First-principles data

Formula & Space group & Functional & Remark & Result \\
\hline
the (42-61) twin boundary in hcp Ru & - & r2SCAN meta-GGA & this method missed its lab check & EGB 2.023 J/m²; area-normalized excess volume 0.29 Å \\
monoclinic copper(II) bromide & C2/m & rev-vdW-DF2 & not checked against measurements; has imaginary modes; open d shells are described poorly without a U & formation energy per atom (from solid Cu and Br₂ gas) -0.5 eV per atom \\